compound	symmetry	functional	shear modulus G [GPa]	Young's modulus (Y) [GPa]
ZrGe (zirconium monogermanide)	Pnma	DFT (r2SCAN)	75.8	191
CaTiSiO5	Cmme	DFT (r2SCAN)	51	132
Cs<sub>2</sub>ZnMnF<sub>6</sub>	P4/mmm	DFT (r2SCAN)	35	91
Mg<sub>5</sub>TeO<sub>6</sub>(TeO<sub>3</sub>)<sub>2</sub>	P3	r2SCAN+rVV10	37	91
RbNbO<sub>3</sub> (rubidium niobate)	P4bm	r2SCAN+rVV10	36	97
MoB<sub>3</sub> (molybdenum triboride)	R-3m	DFT (r2SCAN)	234	548
filled skutterudite Fe4CeAs12	-	DFT (r2SCAN)	103.3	244
CoPdAs	P-62m	DFT (r2SCAN)	61	165
ScRe<sub>2</sub>	Fd-3m	DFT (r2SCAN)	72.4	197
AuIn5Bi	I4mm	DFT (r2SCAN)	6	18
TiBe<sub>2</sub>C<sub>2</sub>	I4/mmm	DFT (r2SCAN)	182	435
Na<sub>2</sub>SiO<sub>3</sub> (sodium metasilicate)	C2/m	DFT (r2SCAN)	94	230